First-principles data

MoCl5 adsorbed on Si(100)-2×1 fully covered by H–Si–Si–NH2 dimers with the same orientation along the row (in-plane cell area 1.18 nm²) was studied in r2SCAN+rVV10 (remark: includes a rearrangement of the surface; the adsorbed molecule has a nearly broken bond), where its shortest Cl–Si distance between the molecule and the surface (Cl in the molecule, Si in the surface) equals 2.12 Å, its shortest Cl–H distance between the molecule and the surface (Cl in the molecule, H in the surface) equals 2.25 Å and its maximum relative elongation of the molecule's Mo–Cl bonds on adsorption equals 21 %.